First-principles data

According to PBE+D4, KAg3Cl4 (space group Pm-3m) (remark: doubtful: the cell and its end members may not have kept one structure) has an energy of mixing ΔE_mix (reference states: AgCl and KCl, both in space group Fm-3m) of 65.15 meV/atom.